DFT results

MACE-MPA-0 (machine-learned potential) gives a neutral V$_\text{La}$ center in LaPd$_5$Al$_2$ [I4/mmm] (32-atom cell, from the pure elements) an E$_f$ of 3.63 eV.
r2SCAN predicts that a sheet of Y$_2$CI$_2$ has a computed max. energy gap near E$_F$ of 0.889 eV and a computed HOMO-LUMO energy gap ΔE$_{HL}$ of 0.889 eV.
r2SCAN+rVV10 gives Hf$_2$Ni$_3$Cu$_4$ [C2/m] an electronic DOS in a window of about ±0.2 eV centered on the Fermi energy of 0.419 states/eV per atom.
r2SCAN+SOC predicts that the (10-10) surface of Y3Au5 [P-62m] (18.9 Å film) has a work function Φ of 3.48 eV.
PBEsol gives the (110) surface of Y2HfN3 [I4/mmm] (9.5 Å film) (remark: doubtful) a work function Φ of 1.98 eV.
PBEsol gives a neutral V$_\text{Ti}$ center (site 2 of 2) in Ti$_2$Mn$_2$Ir$_2$AlGe [P-4m2] (32-atom cell) an electronic DOS in a window of about ±0.4 eV centered on the Fermi energy of 0.564 states/eV per atom, a spin polarization around the Fermi energy of -41.21 %, a M$_{tot}$ per cell of 7.561 μB and a maximum local spin moment of 2.116 μB.
r2SCAN+D3(BJ) predicts that a Sb$_\text{Se}$ center (site 4 of 5) in Mo$_3$VS$_3$Se$_5$ [P3m1] (1 in 15) has an electronic DOS in a window of about ±0.4 eV centered on the Fermi energy of 0.292 states/eV per atom and a maximum local spin moment of 1.002 μB.
HISS gives a neutral Al$_\text{Yb}$ center (20-fold site) in YbCuAl$_2$ [C2/m] (36-atom cell) an electronic DOS in a window of about ±0.4 eV centered on the Fermi energy of 0.315 states/eV per atom.
HISS predicts that the (0001) surface of UPt3 [P63/mmc] (5.0 Å film) has a computed electronic band gap of 0.00 eV. Measurements on bulk UPt3 (P63/mmc) find a band gap of 0 eV (a metal, no gap).
HSE06 predicts that AuPO$_4$ [C2/c] has a volume per atom of 14.6 A^3/atom.
AM05 gives a Ru$_\text{In}$ center in thortveitite-type In$_2$Si$_2$O$_7$ (1 in 6) a computed HOMO-LUMO energy gap ΔE$_{HL}$ of 0.000 eV.
PBEsol gives a neutral V$_\text{Zr}$ center in ZrNi$_4$P$_2$ [P4$_2$/mnm] (28-atom cell, from the pure elements) an E$_f$ of 3.89 eV.
r2SCAN+D3(BJ) gives a neutral Mo$_\text{i}$ center in WMoS$_3$Se [Cm] (36-atom cell) a computed max. energy gap near E$_F$ of 0.343 eV and a computed HOMO-LUMO energy gap ΔE$_{HL}$ of 0.186 eV.
SevenNet-l3i5 (machine-learned potential) predicts that a Bi$_\text{S}$ center (site 2 of 3) in MoVS$_3$Se [Pmm2] (1 in 12) (remark: doubtful: it includes the strain energy of another functional's geometry) has a ΔE$_{sub}$ of 1.66 eV.
mBEEF predicts that ordered In$_{0.5}$Al$_{0.5}$S [Ima2] (remark: doubtful: it includes the strain energy of another functional's geometry) has a formation enthalpy of -0.90 eV atom⁻¹.
HSE06 predicts that a neutral V$_\text{Ti}$ center in TiTaNi$_2$Si$_2$ [Amm2] (24-atom cell, from the pure elements) (remark: doubtful: it includes the strain energy of another functional's geometry) has an E$_f$ of 3.05 eV.